Ca2La2Ru (P2/m), Fe substituting for Ru, 1 in 6
functional: r²SCAN
remark: doubtful: the cells may differ in a second way, such as a distortion that only some of them made, so their differences needn't come from the stated change
density of states within about 0.4 eV of the Fermi energy: 0.929 states/eV per atom

monoclinic Ag₄Ca₃Mg₇ (C2/m, monoclinic), In_Mg defect (site 2 of 4), 1-in-21 replacement
functional: r²SCAN-L
density of states within about 0.4 eV of the Fermi energy: 0.525 states/eV per atom

monoclinic Hf₂S₂SeTaTe₅Ti (Pm, monoclinic)
functional: LDA
density of states within about 0.4 eV of the Fermi energy: 0.457 states/eV per atom

orthorhombic NiP₂ (Pnnm, orthorhombic)
functional: HSE12
density of states within about 0.4 eV of the Fermi energy: 0.106 states/eV per atom

Ba3Ru2ZnO9 (P-3m1)
functional: SCAN
remark: doubtful: the average over energy may be far from the value at the Fermi level itself, and can even change the other way
density of states within about 0.4 eV of the Fermi energy: 0.617 states/eV per atom

rhombohedral BaGa₄Pt₂Rh (R-3m, rhombohedral)
functional: MS-B86bl
density of states within about 0.4 eV of the Fermi energy: 0.409 states/eV per atom

rhombohedral Au₂Sb₂Sn (R-3m, rhombohedral), neutral Cuᵢ defect, periodic cell with 35 atoms
functional: r²SCAN
density of states within about 0.4 eV of the Fermi energy: 0.451 states/eV per atom

orthorhombic Ca₅SbSn₂ (Fmmm, orthorhombic)
functional: HISS
density of states within about 0.4 eV of the Fermi energy: 0.239 states/eV per atom

monoclinic Pt₆Rh₂Ru (C2/m, monoclinic), neutral V_Pt defect (next to 6 Pt, 5 Rh and 1 Ru), periodic cell with 36 atoms
functional: HSE06
density of states within about 0.4 eV of the Fermi energy: 0.976 states/eV per atom

monoclinic AsNb₂P (Cm, monoclinic)
functional: PBEsol
density of states within about 0.4 eV of the Fermi energy: 0.274 states/eV per atom

Rh3Co7 (Cm)
functional: BEEF-vdW
density of states within about 0.4 eV of the Fermi energy: 1.122 states/eV per atom
electron spin polarization in an energy window around EF: -33.27 %
maximum spin magnetic moment on a single atom: 1.830 μB

tetragonal Ca₃Ga₄Pt₄ (I-42m, tetragonal)
functional: HSE06
density of states within about 0.4 eV of the Fermi energy: 0.265 states/eV per atom

cubic Ir₇Pt (Fm-3m, cubic), neutral Pt_Ir defect (next to 10 Ir and 2 Pt), periodic cell with 32 atoms
functional: OFR2
density of states within about 0.4 eV of the Fermi energy: 1.103 states/eV per atom

tetragonal Au₄Ba₃La (P4/mmm, tetragonal), Pt_Au defect (8-fold site), 1-in-16 replacement
functional: PBEsol
density of states within about 0.4 eV of the Fermi energy: 0.712 states/eV per atom

trigonal AsCo₆P₅Ta₃ (P31c, trigonal), two solute atoms far from each other
functional: optB88-vdW
density of states within about 0.4 eV of the Fermi energy: 0.601 states/eV per atom

orthorhombic AgAu₆Bi₅In₄ (Fmmm, orthorhombic)
functional: HISS
density of states within about 0.4 eV of the Fermi energy: 0.301 states/eV per atom

orthorhombic MoNiRuW (Pmmm, orthorhombic), neutral Ni_W defect, periodic cell with 32 atoms
functional: HSE06
density of states within about 0.4 eV of the Fermi energy: 0.487 states/eV per atom

orthorhombic AlAu₄Ga₃Sr₂ (C222, orthorhombic), In_Au defect (site 3 of 3), 1-in-12 replacement
functional: PBEsol
density of states within about 0.4 eV of the Fermi energy: 0.419 states/eV per atom

Zr5P2Se4 (C2/m), Hf substituting for Zr (site 1 of 3), 1 in 15
functional: rVV10
density of states within about 0.4 eV of the Fermi energy: 0.371 states/eV per atom

trigonal Mo₃NbSSe₇ (P3m1, trigonal), neutral Cuᵢ defect, periodic cell with 36 atoms
functional: r²SCAN+rVV10
density of states within about 0.4 eV of the Fermi energy: 0.267 states/eV per atom

NiCuAl2 (Fm-3m), Au substituting for Cu, 1 in 8
functional: HISS
density of states within about 0.4 eV of the Fermi energy: 0.169 states/eV per atom

tetragonal Al₂MnTi (P4/mmm, tetragonal)
functional: r²SCAN
density of states within about 0.4 eV of the Fermi energy: 0.675 states/eV per atom
electron spin polarization in an energy window around EF: -23.84 %
maximum spin magnetic moment on a single atom: 3.225 μB

orthorhombic Al₆CoCu₃Ni₂ (Cmmm, orthorhombic), Cd_Al defect (8-fold site), doped with 4.17% cadmium
functional: AM05
density of states within about 0.4 eV of the Fermi energy: 0.331 states/eV per atom

rhombohedral CuF₆Pt (R-3, rhombohedral), Rh_Pt defect, 1-in-4 replacement
functional: WC
density of states within about 0.4 eV of the Fermi energy: 0.458 states/eV per atom
electron spin polarization in an energy window around EF: -66.46 %
total spin moment per cell: 5 μB
maximum spin magnetic moment on a single atom: 0.664 μB